DFT results

Formula, Theory, Remark, Stretched Ti-C bond length in the TS geometry (bond breaking) [Å], "ν_imag of the transition state (magnitude, slab frozen) [1/cm]", net adsorbate charge at the transition state from Bader analysis [e], E_ZPE(TS) − E_ZPE(IS) [eV]
reaction Ti(CH3CH(CH2)CH3)CpCl2* → TiCpCl2* + CH3CH(CH2)CH3* on Al-terminated γ-TiAl(110), rev-vdW-DF2, "a lower path, on which other bonds change too, may exist", 4.13, 41, -1.59, -0.03